Computed values

PuSn3 (Pm-3m), (110) surface, ending in PuSn over 2 Sn by r2SCAN meta-GGA => vacuum work function 3.42 eV
Ge(TeO3)2 (#14), Cl_O, Wyckoff 4e, x = 0.19, y = 0.09, z = 0.24 by r²SCAN with HSE06 band edges => 0–0 transition energy for hole capture starting from charge state 0 3.13 eV, relaxation energy E_rel (hole capture, initial charge 0) 1.34 eV, avg. phonon energy (h⁺ capture at q = 0) 40 meV, classical activation barrier to radiationless hole capture at a centre of charge 0 0.60 eV, photoluminescence peak energy for radiative recombination of a valence-band hole with the defect in charge state 0 1.79 eV, full width at half maximum of the emission band at 300 K for hole capture at charge 0 0.67 eV
anatase titania (#141), V_Ti–Nb_Ti complex by HSE06 hybrid DFT (remark: the host may rearrange around Nb_Ti–v_Ti(+1)) => (+/3−) level relative to the valence band maximum 1.79 eV, (+/3−) level's depth below the conduction band minimum 1.85 eV
Cu3Ga3SiSe8 (#81), N_Se, Wyckoff site 4h, x = 0.25, y = 0.25, z = 0.39 by r²SCAN with HSE06 band edges (remark: further charges may be stable) => (0/−) level relative to the valence band maximum 0.38 eV, (0/−) level's depth below the conduction band minimum 1.60 eV
ZrS (I41md), (001) surface, ending in Zr over S by r2SCAN meta-GGA => vacuum work function 4.47 eV
paralstonite Ba0.5Ca0.5CO3, (10-10) facet, terminated by O over O and Ca, from the bulk band edges by HSE06 hybrid DFT => E_vac − E_CBM 1.37 eV
ThRhSi3 (I4mm), (100) surface, ending in ThRhSi3 over ThRhSi3 by r2SCAN meta-GGA => average surface stress (fxx + fyy)/2 (positive in tension) 2.4 N/m
NbSbO5 (#15), statistically disordered mixed crystal by r2SCAN meta-GGA => ΔEf -2.17 eV/atom
orthorhombic zinc germanium nitride (#33), (110) facet, terminated by ZnN over Zn by r2SCAN meta-GGA => surface energy σ 2.42 J m⁻²
Ho2NiSn6 (#65), (001) facet, terminated by Ho2Sn2 over NiSn4 and, on the other side, terminated by NiSn4 over Ho2Sn2 by r2SCAN meta-GGA => mean specific surface energy 1.08 J m⁻², azimuthally averaged mean surface stress (tensile > 0) 1.1 N/m
CuGa2AsSe2 (#119), Cu_Ga by r²SCAN with HSE06 band edges (remark: further charges may be stable) => unpaired-spin count for q = 0 0.00, unpaired-spin count for q = -1 1, unpaired-spin count for q = -2 0.00
β-C2S, Li_Ca, Wyckoff position 4e (0.3, 0.66, 0.57), at the chemical potential limit most favorable to the defect by r²SCAN with HSE06 band edges (remark: further charges may be stable) => defect formation energy at the valence band maximum (q = +1) 2.12 eV, defect formation energy at the valence band maximum (q = 0) 1.41 eV, defect formation energy at the valence band maximum (q = -1) 2.90 eV
Cu2HgGeSe2S2 (C2), Se vacancy, in the growth that favours it most by r²SCAN with HSE06 band edges => defect formation energy with EF halfway between the VBM and CBM 1.32 eV
ZnBe2S3 (#43), Li_Be, Wyckoff position 8a at (0, 0, 0.5), chemical potentials most favourable to the defect by r²SCAN with HSE06 band edges (remark: further charges may be stable) => defect formation energy at the valence band maximum (q = +1) 1.52 eV, defect formation energy at the valence band maximum (q = 0) 1.33 eV, defect formation energy at the valence band maximum (q = -1) 1.79 eV
In2AlSbSe6 (#15) by HSE06 hybrid DFT => calculated electronic band gap of a single layer 2.26 eV
diamond-cubic silicon (#227), migration of the Mo interstitial, charge state 0 by r2SCAN meta-GGA (remark: At the highest saddle the closed shell isn't the lowest electronic state; If the spin changes on the way, to 2 unpaired electrons, the barrier in r2SCAN could be as low as 2.26 eV; If the spin changes on the way, to 2 unpaired electrons, the barrier in HSE06 could be as low as 2.20 eV; If the spin changes on the way, to 4 unpaired electrons, the barrier in r2SCAN in the smaller cell could be as low as 2.32 eV) => 3D migration energy barrier Em 2.60 eV